| Formula | System | Functional | Remark | Result |
|---|---|---|---|---|
| a-SiO₂ with a surface OH coverage of 4.1 per nm² | reaction O-H* + Hf(NMe2)4 → O-Hf(NMe2)3* + HNMe2 (Hf(NMe2)4 = tetrakis(dimethylamido)hafnium) at a full inhibitor layer of methanesulfonic acid (bound by MeSO3H + OH* → CH3SO3* + H2O; 3.4 per nm²), less one molecule per cell,, 1.45 nm² of surface per supercell | r²SCAN+rVV10 | not checked against measurements; an unconfirmed saddle; one patch of a glass that a learned potential made; the slab has a lower form | transition-state energy (relative to the separated reactants) -0.83 eV; activation barrier (from the adsorbed state) 0.01 eV |
| amorphous Si₃N₄ with surface densities of 4.3 NH₂ and 4.3 NH per nm² | reaction [C2H2N3]* + MoCl5 → Cl* + [C2H2N3]MoCl4 at a full inhibitor layer of 1,2,4-triazole (bound by triazole + NH2* → C2H2N3* + NH3; 3.4 per nm²), 1.16 nm² of surface per supercell | r²SCAN+rVV10 | not checked against measurements; from a constrained structure, not a true saddle; its edge-sharing tetrahedra may be unusually reactive; one patch of a glass that a learned potential made; the slab has a lower form | transition-state energy (relative to the separated reactants) 0.95 eV; activation barrier (from the adsorbed state) 2.47 eV |
| clean TiN(100) surface | reaction [C6H6N]* + Ru(tmm)(CO)3 → [C6H6N]Ru(tmm)(CO)2* + CO (Ru(tmm)(CO)3 = tricarbonyl(trimethylenemethane)ruthenium) at a full inhibitor layer of aniline (bound by aniline → C6H6N* + ½ H2; 4.5 per nm²), 1.78 nm² of surface per supercell | optB88-vdW//r²SCAN+rVV10 | not checked against measurements; from a constrained structure, not a true saddle | transition-state energy (relative to the separated reactants) 5.27 eV |
| bare Ru(0001) surface | reaction RuCp2 → C10H9Ru* + H* (by C-H scission; RuCp2 = bis(cyclopentadienyl)ruthenium) at a full inhibitor layer of pyridine (bound by pyridine → pyridine*; 2.5 per nm²), 1.57 nm² of surface per supercell | optB88-vdW//r²SCAN+rVV10 | not checked against measurements; the inhibitors move aside, over an unknown barrier | transition-state energy (relative to the separated reactants) 0.53 eV; activation barrier (from the adsorbed state) 1.39 eV; shift of the transition-state energy by the inhibitor (inhibited less uninhibited surface, each at its best site) 2.09 eV; reaction energy (from the separated reactants to the adsorbed products) -0.27 eV |